Simulation summary

amorphous oxide with a metal composition of In:Ga:Zn = 2:1:1, Ga atom (bonded to 4 O; 3.89 Å from the defect) at an O vacancy holding one H (charge +1; as H on metal; the missing O was bonded to 4 In; nearest metals In at 2.0 Å, In at 2.3 Å, In at 2.5 Å, In at 2.7 Å and In at 3.6 Å) / HSE06 on r2SCAN geometries (remark: such values missed their lab check; a learned potential made the glass) / ⁷¹Ga quadrupolar coupling constant C_Q 21.7 MHz
Al substituting for N in a TiN(001)/monoclinic ZrO2(010)/TiN(001) stack, interface 1, 2.4 Å from the electrode's outermost plane, site with 5 Ti neighbours, 9.2×10¹³ per cm² / r²SCAN (remark: one site in one model; the defect moves or rebonds away from this site; includes another atom's leaving its site) / Al–O bond length, the shortest bond of the Al atom 1.79 Å / qB(Al), the net Bader charge 2.53 e
bare Mo(110) surface, full inhibitor layer of ethanethiol (bound by EtSH → C2H5S* + ½ H2), in-plane cell area 1.54 nm², areal density of 5.9 molecules/nm² / r2SCAN+rVV10 / widest pinhole diameter upon removal of the most weakly adsorbed molecule 0.9 Å / surface coverage θ from the molecules' van der Waals radii 0.97 / largest pinhole diameter 0.5 Å / average adsorbate height above the surface (to the top atom of each molecule) 5.4 Å
SiI3 on Si/Ti-terminated Ti5Si3(0001) / r2SCAN+rVV10//rev-vdW-DF2 (remark: the same calculation in rev-vdW-DF2 missed its lab check; run without spin, with rev-vdW-DF2's change with spin added; the program warned about an electronic state; some starts fell apart, so it may be short-lived) / formation energy referenced to gas-phase HI, SiH4 and H2 -5.65 eV
post-reaction complex of the ligand exchange RhF6 + Al(CH3)3 → Rh(CH3)F5 + Al(CH3)2F in the gas phase, quartet state / ωB97X-D3(BJ) / length of the Rh–F bond that is cleaved in the reaction 3.99 Å / Mayer bond order of the reaction's scissile Rh–F bond 0.00 / length of the Al–C bond that is cleaved in the reaction 4.67 Å / Mayer bond order of the reaction's scissile Al–C bond 0.00 / r(Rh–C) for the bond made in the reaction 2.03 Å / Mayer bond order of the Rh–C bond formed in the reaction 0.95
amorphous oxide with a metal composition of In:Ga:Zn = 2:1:2, O atom (bonded to 2 In and 2 Zn; 3.23 Å from the defect) at an O vacancy (charge 0; the missing O was bonded to 2 In and 2 Zn; nearest metals Zn at 1.6 Å, Zn at 1.7 Å, In at 1.9 Å, In at 2.6 Å and Ga at 3.4 Å) / LAK on r2SCAN geometries (remark: such values missed their lab check; a learned potential made the glass) / C_Q(¹⁷O) 1.68 MHz
antipolar o-HfO2 (Pbca) with 3.12% Ba cation substitution compensated by 1.56% vacancies on the O sublattice, epitaxially strained to the (001) plane of the polar phase at -2% biaxial strain, in its own lowest-energy orientation, single Hf31BaO63 SQS / HSE06 on r2SCAN+rVV10 geometries (remark: not checked against measurements) / energy difference from the polar Pca2_1 film, E − E_film(Pca2_1) -56.5 meV per formula unit
gas-phase reaction [SnBr4]2 → 2 SnBr4 / r2SCAN-D4//PBE0-D3(BJ) (remark: the dimer is a loose pair) / dissociation enthalpy ΔH at 298 K 10.6 kJ/mol
rhombohedral YOF (R-3m), interstitial W / r²SCAN (remark: the spin is unsure; a lower state may be missing) / number of unpaired electrons per defect of charge 0 0.0
C (Fd-3m), Cu on C's site, charge -2, spin 1/2, about Cs symmetry, nucleus: C with 3 C at 1.49 to 1.50 Å and 1 Cu at 1.79 Å, 1.79 Å from the atom with the most spin / PBEsol on HSE06 geometries / carbon-13 contact hyperfine coupling 66.2 MHz / b(¹³C) (where A∥ = a + 2b) 32.4 MHz / ∫(ρ↑ − ρ↓) dV over the atom's Voronoi cell 0.263 electrons
a shorted capacitor of polar (Pca21) Hf0.5Zr0.5O2 (001) between IrAl(110) electrodes, 8 cation planes thick, ordered alloy, CsCl-type IrAl strained to fit the film, abrupt single-domain model, polarization counted from cubic fluorite / PBEsol on r2SCAN+rVV10 geometries (remark: the same calculation in HSE06 missed its lab check) / electron injection barrier at the electrode from which the polarization points away 1.91 eV / electron injection barrier at the electrode to which the polarization points 1.91 eV / hole barrier height for polarization directed away from the interface 2.15 eV / hole barrier height for polarization directed toward the interface 2.14 eV
bare Rh(111) surface, reaction GeH4 → GeH3* + H* (dissociative adsorption), in-plane supercell area 0.99 nm² / r2SCAN+rVV10 (remark: other bonds change too; r2SCAN+rVV10's magnetism here may be an artefact) / ZPE(product) − ZPE(separated reactants) -0.10 eV
Mn(CO)5I(s), molecular crystal, space group Cmcm, 2 formula units per primitive cell / r2SCAN-D4//rev-vdW-DF2 (remark: the same calculation in rev-vdW-DF2 missed its lab check on differences between like compounds; melting and decomposition are ignored; this method overstates metal-organics' vapor pressures, on average over tenfold) / log10 of the vapor pressure in Pa at -50 °C -0.8 / log10 of the vapor pressure in Pa at 0 °C 2.2 / log10 of the vapor pressure in Pa at 25 °C 3.3 / log10 of the vapor pressure in Pa at 50 °C 4.2 / T_sub(P_vap = 1 Torr) 272 K
one Ne atom on free-standing graphene with a six-atom hole (one ring), at the TS for diffusion through the layer / r2SCAN+rVV10 / energy penalty for distortion of the host sheet 0.00 eV / total spin magnetic moment 0.00 μ_B / size of the largest atomic moment that opposes the main one (in its PAW sphere) 0.59 μB / size of the largest atomic moment (in its PAW sphere) 0.59 μB
SiC (P63mc), Al on Si's site at the C core of the basal 90° Shockley partial, 4H polytype, Burgers vector 1/3⟨1-100⟩, line along ⟨11-20⟩, glide plane (0001), core structure: glide set, with the double-period reconstruction, one defect per 12.3 Å of line / r²SCAN / distance between Al and its closest neighboring atom at the core, charge -1 1.99 Å / Löwdin atomic charge of Al at the dislocation core (defect charge state -1) 0.83 e / core-centre distance of the minimum-energy site, charge -1 3.6 Å / Voronoi excess volume, before segregation, of its most favourable core site at charge -1 6.5 %
a single Cu adatom on Ru(0001) with a quarter monolayer of C / r2SCAN+rVV10 (remark: not checked against measurements; the added element's arrangement is assumed) / Ed (hopping, easiest direction) 0.275 eV
hydroxylated bixbyite In2O3(111) (3.4 bridging OH nm⁻²), reaction O-H* + O-InMe2* → (O)2InMe* + CH4 (later ligand exchange; following O-H* + InMe3 → O-InMe2* + CH4; the grafted In is bonded to one O and one OH of the surface), in-plane supercell area 1.78 nm² / transition-state theory on ωB97M-V//r2SCAN+rVV10 (remark: r2SCAN+rVV10 missed its lab check on barriers; a lower path may exist) / log₁₀ of the first-order rate constant for barrier crossing at 100 °C, in s⁻¹ -8.0 / log₁₀ of the first-order rate constant for barrier crossing at 200 °C, in s⁻¹ -3.5 / log₁₀ of the first-order rate constant for barrier crossing at 300 °C, in s⁻¹ -0.6 / log₁₀ of the first-order rate constant for barrier crossing at 400 °C, in s⁻¹ 1.5
2H-MoTe2 (P63/mmc), tin replacing tellurium (Sn_{Te}) / r2SCAN+rVV10 with HSE06 band edges / zero-phonon transition energy for hole capture by the q = -1 defect 0.64 eV / Franck-Condon shift dFC for capture of a hole by a center of charge -1 0.18 eV / average phonon energy ⟨ħω⟩ for hole trapping at a defect of charge -1 11 meV / lower bound to the Huang-Rhys S factor for hole capture at a centre in charge state -1 17.5 / ΔEb (classical, nonradiative hole capture, q = -1) 0.29 eV / FWHM at room temperature of the luminescence from hole capture by a centre of charge -1 0.23 eV
wurtzite GaN doped with 33.3% La on the cation sites, film orientation (0001), 0% biaxial strain, Ga32La16N48 simulation cell, one quasi-random structure / r2SCAN+rVV10 / (Z*11 + Z*22)/2 of Ga, mean, with axis 3 along c 2.72 e / mean Z*33 of Ga (3 ∥ c) 2.81 e / (Z*11 + Z*22)/2 of La, mean, with axis 3 along c 3.90 e / mean Z*33 of La (3 ∥ c) 4.02 e / (Z*11 + Z*22)/2 of N, mean, with axis 3 along c -3.12 e / mean Z*33 of N (3 ∥ c) -3.21 e
gaseous CoF2(NH2), name: amidodifluorocobalt / ωB97X-D3(BJ) / Co–F interatomic distance (central atom to ligand) 1.744 Å / Co–N distance 1.814 Å / θ(F–Co–F) 128 deg / angle between the Co–F and Co–N bonds 116 deg
the reaction CHCHCHCHCHC* → CHCHCCHCHC* + H* on Ni(111) / optB88-vdW//rev-vdW-DF2 (remark: not checked against measurements) / ΔrE for separately adsorbed species 0.10 eV
Ca5Ag3 (I4/mcm), relaxed using the r2SCAN functional / PBEsol + Boltzmann transport with a constant mean free path (remark: the same calculation in r2SCAN missed its lab check) / ordinary RH at 295 K (H ∥ a, low-field limit, negative if electron-like) -7.43 ×10⁻¹⁰ m³/C / normal Hall coefficient at 295 K in a weak magnetic field parallel to c (negative for n-type conduction) 0.082 ×10⁻¹⁰ m³/C / orientationally averaged weak-field ordinary Hall coefficient at 295 K -4.92 ×10⁻¹⁰ m³/C
C substitution for Si at the (011) TB in MnP-type NiSi, on a Si site at a distance of 0.9 Å from the grain boundary plane, 1 solute atom per 0.66 nm² of boundary / r²SCAN (remark: not checked against measurements) / E_seg relative to a substitutional site in bulk NiSi (negative if bound) 0.06 eV
dissociative electron capture by gaseous GeOBr2 to give GeBr2 + O⁻ / PBE0-D3(BJ)//ωB97X-D3(BJ) (remark: not checked against measurements) / thermochemical reaction threshold ΔE(0 K) 1.89 eV
wurtzite AlN doped with 25% B on the cation sites, stress-free, one Al36B12N48 SQS, most favourable unconstrained ferroelectric reversal path identified in a cell of 48 f.u. / HSE06 on r2SCAN+rVV10 geometries / theoretical band gap Eg (at the transition state) 5.05 eV
isolated neutral C–Cu atom pair, lowest potential curve found, separated-atom asymptote set to zero / scalar-relativistic r2SCAN (remark: not checked against measurements) / interatomic potential at 0.9 Å 33.40 eV / interatomic potential at 1 Å 19.13 eV / interatomic potential at 1.1 Å 10.27 eV / interatomic potential at 1.2 Å 4.689 eV / interatomic potential at 1.3 Å 1.232 eV / interatomic potential at 1.4 Å -0.830 eV
isolated neutral Ne–Ni atom pair, lowest electronic state found, unrestricted calculation / scalar-relativistic PBE0 (remark: unlike r2SCAN's) / number of spin-up minus spin-down electrons with the atoms 1.6 Å apart 0.00
TiN (Fm-3m), open ledge along [11-2] on the (111) surface terminated by the N layer, unreconstructed single-layer step, from vicinal (375) with terrace width 7.4 Å, most stable edge termination in PBEsol at midpoint chemical potentials, its lowest-coordinated atom being 3-fold coordinated N, deficient by 1 N per period relative to the bulk and terraces / RPBE on rescaled PBEsol geometries (remark: such dipoles came out smaller than the few measured ones) / step-induced dipole moment μ per edge repeat (μ > 0 lowers the work function) 2.452 D
pristine am-InGaZnO4 surface, surface Ga atom (bonded to 3 O, and to N of the adsorbate; 1.0 Å below the adsorbate-free surface's top heavy atom) beside reacted Ta(NMe2)5 (split into C8H24N4Ta (on Ga and O) and C2H6N (on Ga)), surface concentration Γ = 0.86 nm⁻² / r2SCAN on r2SCAN+rVV10 geometries (remark: one small patch, and a learned potential made the glass; other products may be lower) / ground-state Bader charge of Ga 1.84 e / Ga Bader charge (core-hole state, incl. hole charge) 2.20 e
aqueous conversion of [Sb(OH)(H2O)4]²⁺ (square pyramidal, singlet) to [Sb(OH)(H2O)5]²⁺ (pentagonal pyramidal, singlet), stoichiometry completed with H₂O(l) / ωB97M-V/SMD//B3LYP-D4 with 12 explicit outer waters and a learned potential's vibrations (remark: not checked against measurements; unsure by about 10 kJ/mol) / standard Gibbs energy change (ΔG°, 25 °C) 12.0 kJ/mol
surface dissociation step CCCHCHCC* + * → CCCHCCC* + H* on Al/Ir-terminated IrAl(110) / harmonic transition-state theory on optB88-vdW//rev-vdW-DF2 (remark: the same calculation in rev-vdW-DF2 missed its lab check on barriers; a much lower path may exist) / log10 of the forward rate constant in s⁻¹ at 200 °C -6.5 / log10 of the forward rate constant in s⁻¹ at 300 °C -2.9 / log10 of the forward rate constant in s⁻¹ at 400 °C -0.3 / log₁₀(k_−1/s⁻¹), reverse step, per site with θ = 1 for each reacting adsorbate, T = 300 °C 2.5
α-Al2O3 (R-3c), cobalt interstitial defect (Co_{i}), M_tot = 0 μ_B at q = +3, M_tot = 1 μ_B at q = +2, metastable state at q = +2 / HSE06 (remark: such values missed their lab check) / emission bandwidth at 0 K for electron capture by a center of charge +3 0.83 eV